bare tetragonal SrTiO3(001), TiO2-ended, ordered monolayer of the alcohol C12H26O (R-OH → RO* + H*, R = dodecyl, H* on a surface anion), coverage 4.95 molecules nm⁻², 3 per surface cell
functional: rev-vdW-DF2
remark: this kind of calculation missed its lab check; such tilts were far too large; protons moved, so the layer isn't quite the equation's product
mean tilt of the tails from the surface normal: 32.3 degrees

bare (110)-oriented RuO<sub>2</sub> surface, ordered monolayer of the alcohol C12H26O (R-OH → RO* + H*, R = dodecyl, H* on a surface anion), coverage 5.1 molecules nm⁻², 2 per surface cell
functional: rev-vdW-DF2
remark: this kind of calculation missed its lab check; r2SCAN+rVV10's magnetism here may be an artefact; such tilts were far too large; protons moved, so the layer isn't quite the equation's product; without spin, though the layer may be magnetic
mean tilt of the tails from the surface normal: 15 degrees

bare Ir(111), ordered monolayer of the phosphonic acid C8H19O3P (R-PO(OH)2 → RPO3* + H2, R = octyl), 4.49 molecules per nm², 2 per cell
functional: rev-vdW-DF2
remark: this kind of calculation missed its lab check; such tilts were far too large
mean tilt of the tails from the surface normal: 39 degrees

4H-SiC(0001):OH, with a 1:1 ratio of OH to top-layer Si atoms, ordered monolayer of the silanetriol C6H3F5O3Si (O-H* + R-Si(OH)3 → O-Si(OH)2R* + H2O, R = pentafluorophenyl), coverage 4.07 molecules nm⁻², 2 per surface cell
functional: rev-vdW-DF2
remark: this kind of calculation missed its lab check; on the hexagonally stacked one of this polytype's two terraces; such tilts were far too large; the silanes aren't cross-linked
mean tilt of the tails from the surface normal: 17 degrees

clean Pt(111) single-crystal surface, ordered monolayer of the phosphonic acid C12H27O3P (R-PO(OH)2 → RPO3* + H2, R = dodecyl), coverage 4.28 molecules nm⁻², 2 per surface cell
functional: rev-vdW-DF2
remark: this kind of calculation missed its lab check; such tilts were far too large
mean tilt of the tails from the surface normal: 42 degrees